First-principles data

Cl substituting for Co at the Σ3 (112)[1-10] symmetric tilt grain boundary in fluorite CoSi2 (2.89 solute atoms per nm²) was studied in r²SCAN (remark: the solute changed the boundary's structure), where its shortest Cl-Si contact equals 2.43 Å, its shortest Cl-Co contact equals 2.92 Å, its net atomic charge of the Cl solute from Bader analysis equals -0.84 e and its solute-induced expansion normal to the boundary (relative to the clean boundary) equals 0.33 Å.